Calculated properties

PBEsol run on CaCoNiAs2 [I-4m2, No. 119] finished: density of states within about 0.2 eV of the Fermi energy = 0.774 states/eV per atom, spin polarisation near the Fermi level = -33.37 %, largest local magnetic moment (spin contribution) = 0.640 μB
LDA run on MgPb [P4/mmm], (110) surface, 7.8 Å film finished: density of states within about 0.2 eV of the Fermi energy = 0.529 states/eV per atom
RPBE run on InSb, (100)-oriented slab, approximately 12 Å thick, with N on the outermost Sb sites finished: density of states within about 0.2 eV of the Fermi energy = 0.385 states/eV per atom
optB86b-vdW run on ReMoS2Se2 [C2/m], sheet, 2 layers finished: density of states within about 0.2 eV of the Fermi energy = 0.415 states/eV per atom
LDA run on VTiO4 [Cmmm, No. 65], (100)-oriented surface, slab thickness = 6.5 Å finished: density of states within about 0.2 eV of the Fermi energy = 0.241 states/eV per atom, spin polarisation near the Fermi level = 91.77 %, largest local magnetic moment (spin contribution) = 1.054 μB
WC run on CrB-type CaSi finished: density of states within about 0.2 eV of the Fermi energy = 0.460 states/eV per atom
r²SCAN+rVV10 run on η-AuSn4 [Ccce], (001) surface, 6.6 Å film (remark: doubtful) finished: density of states within about 0.2 eV of the Fermi energy = 0.376 states/eV per atom
PBE run on MnO, (110)-oriented slab, approximately 9 Å thick, with Cd on the outermost Mn sites finished: density of states within about 0.2 eV of the Fermi energy = 0.550 states/eV per atom, spin polarisation near the Fermi level = 77.85 %, largest local magnetic moment (spin contribution) = 4.054 μB